First-principles data

Within r2SCAN molecular dynamics, the recoil ejection of Mo from the surface of initially clean Mo(110) with 1.2 F atoms added per nm² (0 K, 0.84 nm² cell, one trajectory: Mo kicked outward along the normal with 8.21 eV, 10 Mo-Mo and 1 Mo-F bonds to the surface, 1.48 Å below the topmost atom) is found to have an attractive force drawing Mo back to the surface after 137.67 fs of 1.00 eV/Å, an attractive force drawing Mo back to the surface after 176.9 fs of 0.57 eV/Å and an attractive force drawing Mo back to the surface after 225.93 fs of 0.30 eV/Å.